[r2SCAN + a Boltzmann size-effect model] Ni3Sb in Pmmn, no. 59, (010) surface on top, [100] current flow, single-crystal, purely diffuse surfaces, a the shorter of the a and b axes (remark: not checked against measurements; its bulk resistivity comes from a calculation that missed its lab check): square-wire resistivity at 295 K (5 nm wide) = 20.3 μΩ cm, square-wire resistivity at 295 K (10 nm wide) = 14.4 μΩ cm, square-wire resistivity at 295 K (20 nm wide) = 11.5 μΩ cm
[r2SCAN+rVV10] AlN(10-10), with one NH2 on each top Al and one H on each top N, after replacing 4.3 NH2 per nm² by Cl, reaction NH2(surface) + HCl(g) → Cl(surface) + NH3(g), cell area 0.93 nm² (remark: not checked against measurements): mean reaction energy (from zero up to this coverage) = -0.98 eV, mean reaction energy (from 2.2 per nm² up to this coverage) = -0.93 eV
[PBE0-D3(BJ) on r2SCAN+rVV10 geometries] borophosphosilicate glass with three B and two P to 14 Si (modelled as Si28B6P4O75), reaction B-O + HCl → B-Cl + H-O of one molecule with one B-O bond, at one 1.37 Å bond picked for a low transition state, with the attacked B bonded to 3 O, and the leaving O to 1 B and 1 Si at an angle of 127° to the bond (remark: not checked against measurements; the glass is a bond-switching model): energy of the molecule beside the bond before it reacts (relative to the free gas and the empty glass) = -0.20 eV
[r2SCAN-D4//ωB97X-D3(BJ)] RuCl2⁻ + NH2⁺ ion-pair channel of gas-phase RuCl2(NH2) under electron impact (remark: not checked against measurements): thermochemical threshold energy at 0 K = 10.89 eV
[PBEsol] P42/nmc tetragonal HfO2, Gd on 6.25% of cation sites, compensating O vacancies on 1.56% of O sites, Hf30Gd2O63 SQS supercell, one configuration, matched to the polar phase's (111) plane at +1% biaxial strain, own lowest-energy orientation (remark: not checked against measurements; the tetragonal cell is distorted, and is tetragonal only on average): mean optical permittivity = 5.08
[r2SCAN on r2SCAN+rVV10 geometries] fluorinated monoclinic HfO2(-111) surface (18.3 F/nm²), C atom (bonded to 3 H and C; one of 2 alike) of intact adsorbed acetylacetone (enol), surface concentration Γ = 0.76 nm⁻² (remark: the surface is metastable, as it has a lower form; a bond of the surface opens): Bader charge of C (ground state) = -0.03 e, Bader charge of C (with the core hole, counting its charge) = -1.12 e, adsorbate's gain of Bader electrons with the core hole (which overstates the charge transfer) = 0.10, range of the initial-state C 1s shifts over the like atoms (highest less lowest) = 0.13 eV
[HSE06 on r2SCAN geometries] non-crystalline In–Ga–Zn oxide with [In]:[Ga]:[Zn] = 3:1:2, O atom (bonded to 3 In and 1 Zn; 3.17 Å from the defect) at interstitial H (charge -1; as H on metal; nearest metals In at 1.8 Å, In at 2.1 Å, Zn at 2.6 Å, Ga at 3.1 Å and In at 3.2 Å) (remark: such values missed their lab check; a learned potential made the glass; usually not the lowest form at this charge): quadrupole coupling C_Q of ¹⁷O = -2.30 MHz
[DLPNO-CCSD(T)/CBS//B3LYP-D4 plus ωB97M-V/SMD solvation with no outer waters] displacement of one H2O from aqueous [Y(H2O)8]³⁺ by SO4²⁻ to form [Y(SO4)(H2O)7]⁺, ligand, in any protonation state: sulfate (remark: the same calculation in ωB97M-V/SMD missed its lab check; the method's mean absolute error on like measurements is 9.5 log units): log10 of the binding constant at 25 °C = 12.5
[PBEsol] (2×1) reconstruction of clean Si(001), band of the P-H stretch of PH2 bonded to Ge (one mode per cell) at the reacting site after the step PH3(g) → PH2* + H* (at the two atoms of one dimer (bare Ge and bare Ge)), simulation cell of 2.4 nm² (remark: not checked against measurements; the product may have lower forms): infrared intensity (per cell, field normal to the surface) = 0.1 km/mol
[r2SCAN+rVV10] InP (110) surface, bare before adsorption, with 4.1 × 10¹⁴ F atoms/cm² adsorbed, cell area 1.47 nm² (remark: a rebuilt layer, which a real surface needn't reach; this method missed its lab check on level shifts): shift of the vacuum level from the unmodified surface (against the potential deep in the slab) = 0.05 eV
[transition-state theory on rev-vdW-DF2//r2SCAN+rVV10] amorphous SiO2 with 4.1 OH/nm², reaction [C4H9O3P]H* + RuO4 → [C4H9O3P]ORuO2(OH)* at a full inhibitor layer of butylphosphonic acid (bound by BuPO3H2 + OH* → PC4H10O3* + H2O; 3.4 per nm²), surface cell area 1.45 nm², p = 10 Pa (remark: not checked against measurements; one patch of a glass that a learned potential made; the slab has a lower form; with estimated vibrations): log10 of the net rate per site in s⁻¹, ignoring competing reactions (150 °C) = -6.3, log10 of the net rate per site in s⁻¹, ignoring competing reactions (250 °C) = -5.0, log10 of the net rate per site in s⁻¹, ignoring competing reactions (350 °C) = -5.0
[HSE06 on r2SCAN geometries] InGaZnO4 in the amorphous state, In atom (bonded to 5 O; to 6 O without the defect; 2.43 Å from the defect) at an O vacancy (charge +2; the missing O was bonded to 2 In and 1 Zn; nearest metals Zn at 2.1 Å, In at 2.2 Å, In at 2.4 Å, Ga at 3.1 Å and Ga at 3.4 Å) (remark: such values missed their lab check, which had only other elements; a learned potential made the glass): quadrupole coupling C_Q of ¹¹⁵In = 234 MHz
[PW6B95-D3(BJ)//ωB97X-D3(BJ)] gas-phase protolysis Ni(CH2CHCH2)Cp + HI → NiCpI + CH3CHCH2 (remark: the same calculation in ωB97M-V missed its lab check on activation energies): activation enthalpy at 298 K (from separated reactants, triplet path) = 57.5 kJ/mol
[r2SCAN+rVV10//rev-vdW-DF2] Al(CH3)* → Al* + CH3* on the Al/Rh-terminated RhAl(110) surface (remark: this method puts whole depositions too far uphill): reaction energy (each species adsorbed separately) = 0.90 eV
[r2SCAN+rVV10] antipolar orthorhombic (Pbca) Hf0.5Zr0.5O2 with Sc on 12.5% of the cation sites and Nb on 12.5% of the cation sites, stress-free, one quasi-random Hf12Zr12Sc4Nb4O64 cell: mean Bader charge of Sc = 2.13 e, mean Bader charge of Hf = 2.73 e, mean Bader charge of Zr = 2.69 e, mean Bader charge of Nb = 2.88 e, mean Bader charge of O = -1.33 e
[PBEsol] polar orthorhombic (Pca21) ZrO2, stress-free: mean static permittivity (at fixed strain) = 26.4, static permittivity along the long axis a (at fixed strain) = 22.7, static permittivity along b (at fixed strain) = 29.0, static permittivity along the polar axis c (at fixed strain) = 27.4
[rev-vdW-DF2] Ir(CH2CHCH2)(ads) → Ir(ads) + CH2CHCH2(ads) on Ir(111): Ir-C distance in the transition state (breaking bond) = 2.22 Å, magnitude of the transition state's imaginary frequency (rigid slab) = 121 cm-1, net Bader charge on the adsorbate in the transition state = -0.12 e, zero-point correction to the forward barrier = -0.07 eV
[CCSD(T)//ωB97X-D3(BJ)] HfCl(OH)⁻ + Cl dissociation channel of electron attachment to an isolated HfCl2(OH) molecule (remark: not checked against measurements): thermochemical threshold energy at 0 K = 4.27 eV
[HSE06 (relaxed in HSE06) + transition-state theory with r2SCAN prefactors] V_O-2H complex in a-InZnO with In:Zn = 1:3, averaged over sites (remark: a learned potential made the glass; not checked against measurements; in r2SCAN it would probably ionise first at some sites; a larger cell would probably lower r2SCAN's barrier at most sites): log10 of the lowest-barrier hop's rate per second (charge 0, from two H on metals to H2, at 100 °C) = -2.8, log10 of the lowest-barrier hop's rate per second (charge 0, from two H on metals to H2, at 250 °C) = 1.8, log10 of the lowest-barrier hop's rate per second (charge 0, from two H on metals to H2, at 400 °C) = 4.4
[DD-RSH-CAM] zinc-blende GeSi in F-43m, Ta on Si's site: highest stable charge = 1 e, lowest stable charge = -1 e
[r2SCAN+rVV10] amorphous Si3N4 with 4.3 F and 4.3 NH per nm², surface Si atom (bonded to 4 N; 3.0 Å below the surface's top heavy atom; one of 7 alike) (remark: one small patch, and a learned potential made the glass; the surface is metastable, as it has a lower form): shortest bond length Si-N = 1.67 Å, longest bond length Si-N = 1.74 Å
[LDA] CaZrO3 crystallized in a perovskite lattice, biaxially strained (001) film, ε = 0%, Pnma structure, pseudocubic axes apc ≤ bpc (remark: not checked against measurements): lattice constant a = 3.954 Å, lattice constant b = 3.954 Å, lattice constant c = 3.959 Å, volume per formula unit = 61.86 Å³, mean bond angle at the anions that join octahedra = 144.0 degrees, largest deviation of a cell angle from 90° = 2.1 degrees
[rev-vdW-DF2] the reaction CH3NC(CH2)NCH3* + O* → CH3NC(CH2)NCH2* + OH* on Ru(10-11): C-H distance in the transition state (breaking bond) = 1.40 Å, H-O distance in the transition state (forming bond) = 1.19 Å, magnitude of the transition state's imaginary frequency (rigid slab) = 1297 cm-1, net Bader charge on the adsorbate in the transition state = -1.35 e, zero-point correction to the forward barrier = -0.15 eV
[ωB97M-V without VV10//ωB97X-D3(BJ)] gaseous MoOCl, name: chlorooxomolybdenum (remark: not checked against measurements): mean static electronic polarizability = 9.24 Å³